{"formula": "YFe4P12", "sg": "Im-3", "xc": "r²SCAN", "bulk modulus K [GPa]": 166, "measured": "bulk modulus 144 GPa (filled skutterudite)"}
{"formula": "YNi5Al7", "sg": "Imm2", "xc": "r²SCAN", "bulk modulus K [GPa]": 141}
{"formula": "C14H15BrO", "sg": "P21", "xc": "r²SCAN+rVV10", "bulk modulus K [GPa]": 13}
{"formula": "SrCuZnAl", "sg": "R3m", "xc": "r²SCAN", "bulk modulus K [GPa]": 54}
{"formula": "Ba2Zn3Al", "sg": "Cm", "xc": "r²SCAN", "bulk modulus K [GPa]": 30}
{"formula": "Ba8MgAu4", "sg": "C2/m", "xc": "r²SCAN", "bulk modulus K [GPa]": 17}
{"formula": "sodium triniobate", "sg": "Pmmn", "xc": "r²SCAN", "bulk modulus K [GPa]": 68}
{"formula": "Ba2SrIr", "sg": "Immm", "xc": "r²SCAN+rVV10", "bulk modulus K [GPa]": 15}